Computed values

| compound | space group | system | functional | remark | result |
|---|---|---|---|---|---|
| ZrNiAl | P-62m | - | SCAN | - | density of states within about 0.4 eV of the Fermi level 0.518 states/eV per atom |
| NiTa2S6 | - | isolated sheet | LDA | doubtful | density of states within about 0.4 eV of the Fermi level 0.185 states/eV per atom |
| YBiC3N6 | R3c, no. 161 | - | MACE-MPA-0 (machine-learned potential) | - | volume 16.9 Å³ per atom |
| WPt5 | Cmmm, no. 65 | (0 1 0) face, 5.9 Å film | PET-MAD-S 1.6 (machine-learned potential) | - | surface energy 1.71 J/m² |
| RuWO5 | Pmma, no. 51 | (1 0 0) face, 5.8 Å film | HSE03 | - | calculated band gap 0.00 eV |
| CaGa3Al | I4mm | (100) surface, 8.6 Å film | r2SCAN | - | surface energy 0.76 J/m² |
| RuCo | P3m1 | - | HSE06 | doubtful: the cell isn't fully relaxed | density of states within about 0.4 eV of the Fermi level 0.472 states/eV per atom; spin polarisation near the Fermi level -16.89 %; largest spin moment on one atom 2.307 μB |
| ordered Hf0.6Zr0.4SSe | Cm, no. 8 | - | sX-LDA | doubtful | mean electron mass 0.52 electron masses |